LAK on r²SCAN geometries run on amorphous In-Ga-Zn oxide (In:Ga:Zn = 2:3:1), In atom (neighbours O at 2.00, 2.11, 2.13, 2.30 and 2.36 Å; nearest metal Ga at 3.03 Å; 2.39 Å from the defect) at an O vacancy (charge +2; the missing O was bonded to 2 In and 2 Ga; nearest metals Ga at 2.2 Å, In at 2.4 Å, In at 2.5 Å, Ga at 3.0 Å and Ga at 3.3 Å) (remark: such values missed their lab check, which had only other elements; a learned potential made the glass) finished: ¹¹⁵In nuclear quadrupole coupling constant (C_Q) = 212 MHz, ηQ = 0.54
LAK on r²SCAN geometries run on non-crystalline In-Zn oxide of metal composition In:Zn = 2:1, In atom (bonded to 5 O; to 6 O without the defect; 2.37 Å from the defect) at an O vacancy (charge +2; the missing O was bonded to 4 In; nearest metals In at 2.4 Å, In at 2.4 Å, In at 2.7 Å, In at 2.9 Å and Zn at 3.6 Å) (remark: such values missed their lab check, which had only other elements; a learned potential made the glass) finished: ¹¹⁵In nuclear quadrupole coupling constant (C_Q) = -209 MHz
LAK on r²SCAN geometries run on amorphous In-Ga oxide (In:Ga = 2:1), In atom (bonded to 6 O; to 7 O without the defect; 2.50 Å from the defect) at interstitial H (charge -1; as a hydroxyl; nearest metals In at 2.4 Å, In at 2.5 Å, In at 2.5 Å, In at 2.6 Å and Ga at 3.0 Å) (remark: such values missed their lab check, which had only other elements; a learned potential made the glass; metals trap two of the electrons, and in HSE06 such forms are almost never as stable as charge +1; includes a lasting rearrangement of the glass) finished: ¹¹⁵In nuclear quadrupole coupling constant (C_Q) = 163 MHz
LAK on r²SCAN geometries run on non-crystalline In-Zn oxide of metal composition In:Zn = 5:1, In atom (bonded to 6 O; 2.60 Å from the defect) at interstitial H (charge -1; as a hydroxyl; nearest metals In at 2.6 Å, In at 2.8 Å, In at 2.8 Å, In at 2.8 Å and In at 2.8 Å) (remark: such values missed their lab check, which had only other elements; a learned potential made the glass; it may ionize in a larger cell; metals trap two of the electrons, and in HSE06 such forms are almost never as stable as charge +1; includes a lasting rearrangement of the glass; the sign means little, as η is near 1) finished: ¹¹⁵In nuclear quadrupole coupling constant (C_Q) = 215 MHz
LAK on r²SCAN geometries run on amorphous-phase In2O3, In atom (bonded to 5 O at 2.05 to 2.28 Å) (the lower in coupling of 2 such), defect-free, melt-quenched sample 5 (remark: such values missed their lab check, which had only other elements; a learned potential made the glass) finished: ¹¹⁵In nuclear quadrupole coupling constant (C_Q) = -148 MHz
r²SCAN run on amorphous oxide with a metal composition of In:Ga:Zn = 3:2:1, In atom (bonded to 6 O; 3.61 Å from the defect) at interstitial H (charge -1; as a hydroxyl; nearest metals Ga at 2.4 Å, In at 2.7 Å, Ga at 2.8 Å, Ga at 3.0 Å and Ga at 3.0 Å) (remark: such values missed their lab check, which had only other elements; a learned potential made the glass; metals trap two of the electrons, and in HSE06 such forms are almost never as stable as charge +1) finished: ¹¹⁵In nuclear quadrupole coupling constant (C_Q) = -286 MHz, ηQ = 0.25
r²SCAN run on non-crystalline In-Ga oxide of metal composition In:Ga = 1:2, In atom (bonded to 7 O; 3.20 Å from the defect) at an O vacancy holding two H (charge 0; as two H on metals; the missing O was bonded to 2 Ga; nearest metals Ga at 1.7 Å, Ga at 1.9 Å, Ga at 2.6 Å, In at 3.4 Å and In at 3.5 Å) (remark: such values missed their lab check, which had only other elements; a learned potential made the glass; includes a lasting rearrangement of the glass) finished: ¹¹⁵In nuclear quadrupole coupling constant (C_Q) = -75 MHz, ηQ = 0.64
LAK on r²SCAN geometries run on amorphous oxide with a metal composition of In:Ga:Zn = 10:1:1, In atom (bonded to 6 O at 2.09 to 2.40 Å) (the lower in coupling of 2 such), defect-free, melt-quenched sample 6 (remark: such values missed their lab check, which had only other elements; a learned potential made the glass) finished: ¹¹⁵In nuclear quadrupole coupling constant (C_Q) = -142 MHz
LAK on r²SCAN geometries run on amorphous In-Ga-Zn oxide (In:Ga:Zn = 4:2:3), In atom (bonded to 6 O; 2.72 Å from the defect) at an O vacancy with one H 3.4 Å away (charge -1; as H on metal; the missing O was bonded to 1 In, 1 Ga and 2 Zn; the metals nearest to the vacant site are In at 1.4 Å, In at 2.1 Å, In at 2.1 Å, Zn at 3.0 Å and Ga at 3.4 Å) (remark: such values missed their lab check, which had only other elements; a learned potential made the glass; metals trap two of the electrons, and in HSE06 such forms are almost never as stable as charge +1; the sign means little, as η is near 1) finished: ¹¹⁵In nuclear quadrupole coupling constant (C_Q) = -139 MHz
LAK on r²SCAN geometries run on non-crystalline In-Zn oxide of metal composition In:Zn = 1:1, In atom (bonded to 4 O; to 5 O without the defect; 2.94 Å from the defect) at interstitial H (charge -1; as H on metal; nearest metals In at 1.8 Å, In at 2.7 Å, Zn at 2.9 Å, In at 2.9 Å and Zn at 3.5 Å) (remark: such values missed their lab check, which had only other elements; a learned potential made the glass; the structure isn't a minimum in HSE06; usually not the lowest form at this charge) finished: ¹¹⁵In nuclear quadrupole coupling constant (C_Q) = -191 MHz
HSE06 on r²SCAN geometries run on amorphous oxide with a metal composition of In:Ga:Zn = 2:1:3, In atom (bonded to 6 O; 2.82 Å from the defect) at interstitial H (charge -1; as a hydroxyl; nearest metals Zn at 2.4 Å, Ga at 2.4 Å, In at 2.6 Å, In at 2.8 Å and Zn at 3.0 Å) (remark: such values missed their lab check, which had only other elements; a learned potential made the glass; metals trap two of the electrons, and in HSE06 such forms are almost never as stable as charge +1) finished: ¹¹⁵In nuclear quadrupole coupling constant (C_Q) = 164 MHz
LAK on r²SCAN geometries run on non-crystalline In-Ga oxide of metal composition In:Ga = 3:1, In atom (bonded to 6 O; 2.61 Å from the defect) at interstitial H (charge -1; as a hydroxyl; nearest metals In at 2.6 Å, In at 2.6 Å, In at 2.9 Å, In at 3.2 Å and In at 3.5 Å) (remark: such values missed their lab check, which had only other elements; a learned potential made the glass; metals trap two of the electrons, and in HSE06 such forms are almost never as stable as charge +1) finished: ¹¹⁵In nuclear quadrupole coupling constant (C_Q) = 253 MHz
r²SCAN with semicore states run on non-crystalline In-Ga oxide of metal composition In:Ga = 1:1, In atom (bonded to 5 O at 2.08 to 2.18 Å), defect-free, melt-quenched sample 5 (remark: such values missed their lab check, which had only other elements; a learned potential made the glass) finished: ¹¹⁵In nuclear quadrupole coupling constant (C_Q) = -199 MHz
r²SCAN run on amorphous oxide with a metal composition of In:Ga:Zn = 4:1:1, In atom (bonded to 5 O; 3.39 Å from the defect) at interstitial H (charge +1; as a hydroxyl; nearest metals Zn at 2.3 Å, Ga at 2.5 Å, In at 2.6 Å, In at 3.4 Å and In at 3.4 Å) (remark: such values missed their lab check, which had only other elements; a learned potential made the glass; includes a lasting rearrangement of the glass) finished: ¹¹⁵In nuclear quadrupole coupling constant (C_Q) = 166 MHz, ηQ = 0.88
HSE06 on r²SCAN geometries run on amorphous oxide with a metal composition of In:Ga:Zn = 5:1:6, In atom (bonded to 5 O; 3.28 Å from the defect) at interstitial H (charge -1; as H on metal; nearest metals Zn at 1.6 Å, In at 2.0 Å, In at 3.3 Å, In at 3.3 Å and Zn at 3.4 Å) (remark: such values missed their lab check, which had only other elements; a learned potential made the glass; usually not the lowest form at this charge; the sign means little, as η is near 1) finished: ¹¹⁵In nuclear quadrupole coupling constant (C_Q) = -248 MHz
HSE06 on r²SCAN geometries run on amorphous In-Ga-Zn oxide (In:Ga:Zn = 1:3:2), In atom (with a share of the trapped electrons; neighbours O at 2.13, 2.17 and 2.17 Å; nearest metal In at 2.90 Å; 3.88 Å from the defect) at interstitial H (charge -1; as a hydroxyl; nearest metals Zn at 2.6 Å, Zn at 2.7 Å, Ga at 2.7 Å, In at 2.8 Å and Ga at 2.9 Å) (remark: such values missed their lab check, which had only other elements; a learned potential made the glass; metals trap two of the electrons, and in HSE06 such forms are almost never as stable as charge +1) finished: ¹¹⁵In nuclear quadrupole coupling constant (C_Q) = -309 MHz, ηQ = 0.40
r²SCAN with semicore states run on amorphous oxide with a metal composition of In:Ga:Zn = 3:1:1, In atom (bonded to 5 O at 2.07 to 2.57 Å), defect-free, melt-quenched sample 7 (remark: such values missed their lab check, which had only other elements; a learned potential made the glass) finished: ¹¹⁵In nuclear quadrupole coupling constant (C_Q) = 247 MHz
LAK on r²SCAN geometries run on amorphous oxide with a metal composition of In:Ga:Zn = 5:1:3, In atom (bonded to 6 O at 2.10 to 2.31 Å), defect-free, melt-quenched sample 5 (remark: such values missed their lab check, which had only other elements; a learned potential made the glass) finished: ¹¹⁵In nuclear quadrupole coupling constant (C_Q) = -134 MHz